SnSb₂O₆ (space group R3, No. 146), R3-type order, 80% pairs of dissimilar atoms by PBEsol0 → calculated E_g 3.0 eV
strontium titanium trioxide (space group P4mm, No. 99) by DFT-PBEsol → calculated E_g 1.8 eV [lab value: SrTiO3 (cubic perovskite): band gap 3.25 eV (indirect)]
magnesium monoxide by GW (G0W0 from PBEsol) → calculated E_g 7.2 eV [lab value: band gap 7.7 eV (rock salt)]
Lu₂YLaO₆ (space group P4/mmm, No. 123) by DFT-HSE06 → calculated E_g 3.0 eV
ZrSSe (space group P3m1), +1.2% uniaxial strain along [11-20] by DFT-HSE06 → calculated E_g 1.1 eV [lab value: ZrSSe (P-3m1): band gap 1.46 eV (single crystal, n-type, approximate)]
ZrHfCN (space group P3m1, No. 156), -2.4% axial strain in the [11̄00] direction by DFT-r2SCAN → calculated E_g 0.0 eV
cobalt monoselenide (space group Cmcm, No. 63), -1% isotropic strain within the (001) plane by RPBE → calculated E_g 0.0 eV
LiCdP (space group F-43m), on the lattice of LiZnP by GW (G0W0 from PBEsol) → calculated E_g 1.6 eV [lab value: unstrained LiCdP (half-Heusler, F-43m): band gap 1.3 eV]
HgPbSTe (space group R3m, No. 160) by DFT-PBE → calculated E_g 0.2 eV
GaBNP (space group P6̄m2, No. 187) by rev-vdW-DF2 → calculated E_g 0.0 eV
Ga₆P₅As (space group P3m1, No. 156), shear strain of +2.25% between the [0001] and [11̄00] directions by PBE0@PBE → calculated E_g 2.5 eV
NbTaK₂O₆ (space group R3m, No. 160), +0.75% isotropic strain within the (0001) plane by PBE0@PBE → calculated E_g 4.8 eV [lab value: unstrained KTa0.5Nb0.5O3 (alloy): band gap 3.6 eV]
ordered W₀.₅Mo₀.₅O₃ (space group Pm, No. 6), +2.4% axial strain in the [010] direction by GW (G0W0 from PBE) → calculated E_g 2.4 eV
ScInO₃ (space group R3c, No. 161) by DFT-HSE06 → calculated E_g 4.2 eV
Ti₂WNbO₈ (space group Pm, No. 6), +3.6% isotropic strain within the (100) plane by DFT-PBEsol → calculated E_g 0.0 eV
tin(IV) oxide (space group P3₂21, No. 154) by DFT-PBEsol → calculated E_g 1.8 eV [lab value: SnO2 (rutile, P42/mnm): band gap 3.7 eV]